Calculated properties

- Co at the Σ7 (321)[-111] symmetric tilt grain boundary in fcc Ir, 1.21 solute atoms per nm²: r²SCAN (remark: this method missed its lab check) segregation energy from its most stable site in bulk Ir (negative if bound) (most stable site) -0.06 eV